Simulation summary

| Formula | Space group | System | Method | Result |
|---|---|---|---|---|
| trigonal GaAlTeO₆ | P-31c, No. 163 | - | DFT (r2SCAN) | κL along the highest-κ direction at 300 K (r2SCAN, BTE) 13.48 W m-1 K-1 |
| Cd2ZnBe7Te10 | P-4m2 | temperature: 300 | r²SCAN+rVV10 | κL along the highest-κ direction at 300 K (r2SCAN, BTE) 10.64 W m-1 K-1; average lattice thermal conductivity κL at 300 K without isotope scattering (Boltzmann transport equation, r2SCAN) 9.12 W m-1 K-1; r2SCAN BTE 4ph share of heat-carrying phonon scattering at T = 300 K 12.0 %; r2SCAN BTE mean free path Λ50 at 50% thermal conductivity accumulation at 300 K 45.0 nm; κL along a at 300 K (BTE, r2SCAN) 10.64 W m-1 K-1; κ_lat,b (300 K, BTE, r2SCAN) 10.64 W m-1 K-1 |